We ran B3LYP-D4/C-PCM on the second intermediate in the aqueous cleavage of the Si-O bond of Si(OSiH3)2(OH)-OH (a cluster model of SiO2) by water (3 further explicit waters, in pure water, associative path; at this point: adduct) and found that its Si-O distance (bond to the leaving group) is 1.698 Å.

When an N DB with two Si back bonds near the Si<sub>3</sub>N<sub>4</sub>/GaN interfaces on the polar faces (2.7 Å into the amorphous Si3N4 from interface 1, the Ga face, (0001), of GaN against Si3N4, total charge 0, reaction: N-H + H′2 → N-H′ + HH′) is calculated with r2SCAN meta-GGA (remark: one path at one site in one model; only one step of a longer route, starting from an intermediate; only H's modes are counted; not checked against measurements), the zero-point correction to the forward barrier (with hydrogen) is -0.044 eV, the zero-point correction to the forward barrier (with deuterium) is -0.031 eV, the zero-point correction to the reverse barrier (with hydrogen) is -0.045 eV, the zero-point correction to the reverse barrier (with deuterium) is -0.032 eV, the zero-point correction to the reaction energy (with hydrogen) is 0.001 eV and the zero-point correction to the reaction energy (with deuterium) is 0.001 eV.

When Br trapped at a vacancy of Os in OsAl in Pm-3m (Br adjacent to 8 Al and 6 Os) is calculated with r2SCAN meta-GGA, the vibrational energy ħω of Br in the fixed host (lowest of three modes) is 13 meV, the vibrational energy ħω of Br in the fixed host (middle of three modes) is 13 meV and the vibrational energy ħω of Br in the fixed host (highest of three modes) is 13 meV.

When the oxygen–nitrogen-vacancy complex in the vicinity of the Si(001)–Si<sub>2</sub>N<sub>2</sub>O interface (z = 0.2 Å into Si, with z = 0 at interface 1) is calculated with r2SCAN meta-GGA (remark: one site in one model; the same calculation in HSE06 missed its lab check), the transition level above valence band of Si (+1/0) is 0.45 eV.